DFT (r2SCAN) predicts that SSe3SiSn2 [Cm] (ordered Cm structure with 39% unlike-atom pairs) has an E_rel (reference: Cm ordering, 56% unlike pairs) of 6.162 meV atom⁻¹.